S solute at the Σ9(221)[11̄0] STGB in fcc Ir, A = 0.89 nm² per solute by GGA-PBEsol (remark: the same calculation in r2SCAN missed its lab check) => segregation energy at the most stable site, relative to a substitutional site in bulk Ir (negative = favorable segregation) -1.48 eV